First-principles data

formula  symmetry  case  lab value  theory  E_form [eV per atom]
LiNdO₂  P2₁/c, No. 14  -  -  DFT (r2SCAN)  -3.01
Pd₅SbSe  P4/mmm, No. 123  -  -  DFT (r2SCAN)  -0.29
LiPt₇  Fm3̄m, No. 225  -  -  DFT (r2SCAN)  -0.27
Be₁₂Fe  I4/mmm, No. 139  -  -  DFT-PBEsol  -0.04
AsGa₇Se₂₀  Cm, No. 8  -  -  rev-vdW-DF2  -0.32
CaCuSb  P6₃/mmc, No. 194  -  -  DFT (r2SCAN)  -0.79
B₂Ir₃  Fdd2, No. 43  -  -  DFT (r2SCAN)  -0.21
Hf2TiN3  P-3m1  -  -  DFT (r2SCAN)  -1.88
Zn2SiSe4  I-4  -  -  DFT (r2SCAN)  -0.69
In₂S₂Te  R3m, No. 160  -  -  r²SCAN+rVV10  -0.59
Ca₂Ga₂O₂Se₃  Pnma, No. 62  -  -  DFT (r2SCAN)  -1.70
Pd4Au  Immm  -  -  DFT (r2SCAN)  -0.03
AgAlSe₄Sn  I4̄, No. 82  -  -  HSE06+D3  -0.57
As₂CaCu₆  P4/mmm, No. 123  -  -  DFT (r2SCAN)  -0.28
full-Heusler Co₂SiZr  -  -  -  DFT (r2SCAN)  -0.54
O₂₇ScSr₂₆  Fm3̄m, No. 225  -  -  DFT (r2SCAN)  -2.97
KCd(OCN)3  Pnma  -  -  r²SCAN+rVV10  -0.83
InRh₂Y₂  P4/mbm, No. 127  -  -  DFT (r2SCAN)  -0.81
CaGd7Ni8O16  P-1  -  -  hybrid DFT (HSE06)  -2.42
ferroelectric lithium tantalate  -  -  formation enthalpy -1419.2 kJ/mol (hexagonal, 298 K)  DFT (r2SCAN)  -2.95
RbLiCdO2  C2/m  -  -  DFT (r2SCAN)  -1.47
Mg4ZnSe5  Cmc21  -  -  r²SCAN+rVV10  -1.32
HfO₁₂Rb₂W₃  R3̄m, No. 166  -  -  DFT (r2SCAN)  -2.60
Sc₂Se  Pnma, No. 62  -  -  DFT (r2SCAN)  -1.14
aluminum arsenite  R3̄, No. 148  -  -  HSE06+D3  -2.21
wolframite indium niobate  -  -  -  r²SCAN+rVV10  -2.56
cubic LiO₂Rh  -  -  -  r²SCAN+rVV10  -1.45
As  R-3m  no spin  As (yellow): formation enthalpy 14.6 kJ/mol (relative to gray arsenic)  DFT (r2SCAN)  0.00
Sr4Al6MoO16  I-4m2  -  -  DFT (r2SCAN)  -3.19
shirokshinite (F₂KMg₂NaO₁₀Si₄)  -  -  -  DFT (r2SCAN)  -3.08
red bronze KMo3O9  C2/m  -  -  DFT (r2SCAN)  -2.16
Cd₁₅MnN₃₂Si₁₆  P1, No. 1  -  -  DFT (r2SCAN)  -0.75